First-principles data

zinc blende InP, C–S defect pair (CP–SP), charge 0, atom: In with 1 C at 2.21 Å, 2 P at 2.58 Å and 1 S at 2.75 Å, 2.2 Å from the defect
functional: PBEsol ΔSCF on r²SCAN geometries
remark: such values missed their lab check, which had only other elements; one k-point can split like atoms by about 0.3 eV
core-level In 3d binding-energy shift (relative to the perfect crystal): 0.07 eV

CH3C(CH)NH2* → CH2C(CH)NH2* + H* step on the (101) face of Al/Cu-terminated θ-CuAl2
functional: RPBE//rev-vdW-DF2
activation barrier from the adsorbed reactant: 1.26 eV

amorphous In-Zn mixed oxide with a molar In-to-Zn ratio of 1:3, O atom (bonded to 1 In and 3 Zn; 3.50 Å from the defect) at an O vacancy holding two H (charge +2; as one H on metal and a hydroxyl; the missing O was bonded to 1 In and 3 Zn; nearest metals In at 1.9 Å, Zn at 2.2 Å, Zn at 2.2 Å, Zn at 2.3 Å and In at 3.3 Å)
functional: HSE06 on r²SCAN geometries
remark: such values missed their lab check; a learned potential made the glass
quadrupole coupling C_Q of ¹⁷O: 2.22 MHz

a single Ge adatom on Al(111)
functional: r²SCAN+rVV10
remark: this method missed its lab check on barriers
hopping diffusion barrier in the easiest direction: 0.052 eV

the reaction AlH(CH3)2* → AlH(CH3)* + CH3* on Al/Ni-terminated NiAl(110) precovered with 2.4 acac per nm², 1.64 nm² cell, acac: acetylacetonate
functional: rev-vdW-DF2
remark: this method missed its lab check on clean surfaces' barriers; an adsorbed state may be short-lived
activation barrier from the adsorbed reactant: 0.38 eV

clean Ru(0001), Zn atom (bonded to 2 C, and to 2 Ru of the surface) of intact adsorbed ZnMe2, coverage 0.99 per nm²
functional: RPBE ΔSCF on r²SCAN+rVV10 geometries
remark: not checked against measurements; at best metastable, as a reacted form is lower
core-level Zn 2p3/2 binding-energy shift (relative to Zn bonded to 2 C in gaseous ZnMe2, after adding the adsorbate-free surface's work function): -2.29 eV

gaseous SiF3(NH3), name: amminetrifluorosilicon
functional: binary-encounter-Bethe (BEB) theory on G0W0 levels//ωB97X-D3(BJ)
remark: not checked against measurements
total electron-impact ionization cross section at 10 eV: 0.151 Å²
total electron-impact ionization cross section at 12 eV: 0.331 Å²
total electron-impact ionization cross section at 15 eV: 0.643 Å²
total electron-impact ionization cross section at 20 eV: 2.06 Å²
total electron-impact ionization cross section at 30 eV: 4.95 Å²
total electron-impact ionization cross section at 50 eV: 7.89 Å²

α-quartz SiO2 (space group P3221), Ge–Cu defect pair (Ge_Si–Cu_i), charge 0, spin 1/2, about C1 symmetry, nucleus: Cu with 2 O at 1.93 to 1.98 Å and 1 Ge at 2.33 Å, part of the defect and with the most spin
functional: DD-PBE0 on HSE06 geometries
remark: transition-metal guests' couplings missed their lab check; this charge is never the stable one; much of the isotropic part may be the PAW potential's error; the orbital term is left out, and may be large
isotropic ⁶³Cu hyperfine coupling a: 69.0 MHz

a shorted capacitor of polar (Pca21) ZrO2 (001) between Mo(110) electrodes, 8 cation planes thick, bcc Mo strained to fit the film, abrupt single-domain model, polarization counted from cubic fluorite, with 1/2 O removed for each outermost cation at its top interface, polarized away from the top interface, at the interface that the polarization points away from
functional: r²SCAN+rVV10
remark: not checked against measurements
areal density of contacts from the film's O to the electrode's Mo: 8.8 per nm²
shortest length of contacts from the film's O to the electrode's Mo: 2.08 Å
mean length of contacts from the film's O to the electrode's Mo: 2.16 Å
areal density of contacts from the film's Zr to the electrode's Mo: 26.3 per nm²
shortest length of contacts from the film's Zr to the electrode's Mo: 2.76 Å
mean length of contacts from the film's Zr to the electrode's Mo: 3.36 Å

interstitial indium near the interface between amorphous SiO2 and amorphous InGaZnO4 in model 2, 2.3 Å into the amorphous InGaZnO4 from interface 1, bonded to 4 O at charge +3
functional: HISS
remark: one site in one model; shallow levels aren't counted; includes a wider rearrangement of the stack; the defect moves or rebonds away from this site
stable charge across the gap of amorphous InGaZnO4: 3 e

monoclinic ZrO2 (space group P21/c), Sc on Zr's site next to Sc on Zr's site, charge -1, spin 1/2, about C1 symmetry, nucleus: O with 2 Sc at 2.15 to 2.19 Å and 1 Zr at 2.24 Å, with the most spin
functional: r²SCAN on HSE06 geometries
remark: this charge is never the stable one
quadrupole coupling eQVzz/h of ¹⁷O: -13.8 MHz
net spin on the atom (in its Voronoi cell): 0.786 electrons

amorphous oxide with a metal composition of In:Ga:Zn = 1:2:1, Ga atom (bonded to 4 O at 1.80 to 1.95 Å), defect-free, quenched sample 7
functional: LAK on r²SCAN geometries
remark: such values missed their lab check; a learned potential made the glass
quadrupole coupling C_Q of ⁷¹Ga: -20.4 MHz

HBr on fluorinated r-GeO2(110) with terminal and bridging F densities of 5.6 and 5.6 nm⁻², coverage 0.93 per nm², intact
functional: r²SCAN+rVV10
remark: not checked against measurements; depends on the slab's thickness
adsorption energy (negative if bound): -0.27 eV

interstitial O in amorphous Ga-Zn oxide (Ga:Zn = 1:5), charge -2, as an oxide ion, with O bonded to Zn at 2.00 Å, Zn at 2.06 Å, Zn at 2.17 Å, Zn at 2.27 Å, Zn at 2.44 Å
functional: r²SCAN
remark: a learned potential made the glass
highest harmonic wavenumber of the defect's atoms, with the host held: 429 cm-1
Bader charge of that O: -1.31 e

perovskite BaTiO3 with 1 Ti replaced by Zn and 2 Ba by La in a supercell of 8 formula units, lowest arrangement found, stress-free, space group Cm
functional: r²SCAN+rVV10
remark: not checked against measurements
mean bond length of Ba: 2.840 Å
shortest bond of Ba: 2.740 Å
effective coordination number of Ba: 11.8
largest displacement of Ba from its ideal site: 0.10 Å
mean bond length of La: 2.691 Å
shortest bond of La: 2.493 Å

β-Si3N4(10-10) termination carrying 4.5 NH2 + 4.5 NH per nm², C atom (bonded to 3 H and N; one of 8 alike) of intact adsorbed Hf(NMe2)4, coverage 0.76 per nm²
functional: HSE06 ΔSCF on r²SCAN+rVV10 geometries
remark: its lab check passed, but had no case like this
core-level C 1s binding energy (from the vacuum level of the adsorbate-free surface, calibrated to one measured line): 288.98 eV

Ta5N6 (space group P63/mcm), interstitial Re atom (Re_i)
functional: RPBE on r²SCAN geometries
remark: not checked against measurements
solution energy (against bulk Re): 4.62 eV

3C-SiC, B–C defect pair (BSi–CSi), 3C polytype, charge 0, Cs symmetry, local vibrational mode: the 2nd highest of 6, mostly of atoms other than the defect's C and B, in a phonon gap
functional: PBEsol at r²SCAN's lattice
remark: its lab check passed, but had no case like this
harmonic wavenumber: 702 cm-1

amorphous In-Ga mixed oxide with a molar In-to-Ga ratio of 3:1, In atom (bonded to 6 O; 3.02 Å from the defect) at interstitial H (charge -1; as H on metal; nearest metals Ga at 1.6 Å, Ga at 2.9 Å, In at 2.9 Å, In at 3.0 Å and Ga at 3.2 Å)
functional: HSE06 on r²SCAN geometries
remark: such values missed their lab check, which had only other elements; a learned potential made the glass; usually not the lowest form at this charge
quadrupole coupling C_Q of ¹¹⁵In: 363 MHz

Ti3SiC2 (space group P63/mmc), vacancy-mediated Os diffusion, on Si's site, paired with a vacancy of Si
functional: optB86b-vdW on r²SCAN geometries
remark: the same calculation in r2SCAN missed its lab check; diffusion in real samples may be far faster
activation energy of diffusion with equilibrium vacancies (against bulk Si): 3.00 eV

atom of chlorine bound to the silicon-terminated (10-12) face of NbSi2 already covered with 7.8 CH3O units per square nanometer, 1.53 nm² cell
functional: RPBE//rev-vdW-DF2
remark: the same calculation in rev-vdW-DF2 missed its lab check on clean surfaces; the surface itself rearranges; the layer rearranges into a higher form than its reference, and a lower one may exist
adsorption energy (negative if bound): -2.19 eV
change in adsorption energy from the clean surface (positive if weaker): 1.03 eV

amorphous In2O3, In atom (bonded to 6 O; 3.16 Å from the defect) at an O vacancy holding two H (charge +2; as one H on metal and a hydroxyl; the missing O was bonded to 3 In; nearest metals In at 2.2 Å, In at 2.3 Å, In at 2.4 Å, In at 3.2 Å and In at 3.2 Å)
functional: LAK on r²SCAN geometries
remark: such values missed their lab check, which had only other elements; a learned potential made the glass
quadrupole coupling C_Q of ¹¹⁵In: -71 MHz

amorphous Ga-Zn mixed oxide with a molar Ga-to-Zn ratio of 1:2, Ga atom (with a share of the trapped electrons; neighbours O at 1.90, 1.91 and 1.94 Å; nearest metal Zn at 2.44 Å; 2.34 Å from the defect) at interstitial H (charge -1; as a hydroxyl; nearest metals Ga at 2.3 Å, Ga at 2.5 Å, Ga at 2.5 Å, Zn at 3.0 Å and Zn at 3.5 Å)
functional: HSE06 on r²SCAN geometries
remark: such values missed their lab check; a learned potential made the glass; metals trap two of the electrons, and in HSE06 such forms are almost never as stable as charge +1
quadrupole coupling C_Q of ⁷¹Ga: -25.3 MHz
field-gradient asymmetry η: 0.32

clean GaP(110) surface, etch step (*P)2(*PH)GaBr → the surface without it + GaBr(g) (GaBr leaving; once the site has reacted with 1 HBr), 1.25 nm² cell
functional: rev-vdW-DF2//r²SCAN+rVV10
remark: not checked against measurements; it's only for a move to another site
reaction energy (to the adsorbed products, before desorption): 1.53 eV